1. sapphire (aluminum oxide), Zr substituting for Al complexed with C substituting for Al, q = +2, point group C3: RPBE at r²SCAN's lattice ⟨d(C–O)⟩ over 3 O neighbors of the defect C 1.306 Å
2. gaseous Li(O2CH)⁻, doublet, anion of: (formato)lithium: ωB97X-D3(BJ) (remark: more diffuse functions might bind the anion more) Li(center)–O(ligand) distance 1.951 Å, oxygen–lithium–oxygen angle 69 °
3. a-InGaZnO4 at a low density of 4.75 g/cm³, Ga atom (bonded to 4 O; 3.28 Å from the defect) at an O vacancy holding one H (charge +1; as H on metal; the missing O was bonded to 2 In and 1 Ga; nearest metals Ga at 1.8 Å, In at 2.3 Å, In at 2.7 Å, Zn at 3.2 Å and In at 3.5 Å): LAK on r²SCAN geometries (remark: such values missed their lab check; a learned potential made the glass; the sign means little, as η is near 1) C_Q (e²qQ/h) of ⁷¹Ga -20.5 MHz
4. a Si dangling bond (backed by three Si) near the interface of Si2N2O on Si(001), 1.0 Å into the Si from interface 2, total charge 0, reaction: Si• + H2 → Si-H + H: HISS (remark: one path at one site in one model; the released atom ends up bonded, not free; an end point may not be fully relaxed; the path dips below its end; the same calculation in HSE06 missed its lab check) FS energy referenced to the separated reactants, neutral dangling bond and gas-phase H2 0.56 eV